DFT results

DFT (r2SCAN) run on CaMg4Ag (Pmma, No. 51), (001) slab, Ca-terminated, with 2 Mg beneath finished: displacement of surface calcium atoms away from the middle of the slab = -0.16 Å
r2SCAN+U run on Mg4NiO5 (C2/m, No. 12), (201) slab, terminated by half a layer of Ni, with O beneath finished: displacement of surface nickel atoms away from the middle of the slab = -0.08 Å
DFT (r2SCAN) run on LaPdAsO (P4/nmm, No. 129), (102) slab, PdO-terminated, with As beneath finished: displacement of surface oxygen atoms away from the middle of the slab = -0.19 Å, displacement of surface palladium atoms away from the middle of the slab = -0.29 Å
DFT (r2SCAN) run on NdN (Fm-3m, No. 225), (311) slab, terminated by half a layer of Nd, with N beneath finished: displacement of surface neodymium atoms away from the middle of the slab = -0.11 Å
DFT (r2SCAN) run on Nb5GaSb2 (I4/mcm, No. 140), (101) slab, Nb-terminated, with Sb beneath finished: displacement of surface niobium atoms away from the middle of the slab = -0.46 Å
r2SCAN+rVV10 run on Cs2PoI6 (Fm-3m, No. 225), (111) slab, CsI3-terminated, with Po beneath finished: displacement of surface cesium atoms away from the middle of the slab = -0.34 Å, displacement of surface iodine atoms away from the middle of the slab = 0.02 Å
DFT (r2SCAN) run on YGe (Pnma, No. 62), (001) slab, Y-terminated, with Ge beneath finished: displacement of surface yttrium atoms away from the middle of the slab = -0.11 Å
DFT (r2SCAN) run on ScFeC2 (P4/nmm), (100) surface, ending in ScFeC2 over ScFeC2 finished: displacement of surface scandium atoms away from the middle of the slab = -0.18 Å, displacement of surface iron atoms away from the middle of the slab = 0.04 Å